{"formula": "tetragonal PbTi₂SnO₆", "sg": "P4/mmm, no. 123", "case": "at 3 GPa", "xc": "r2SCAN meta-GGA", "remark": "doubtful", "electron effective mass m* [mₑ]": 0.69}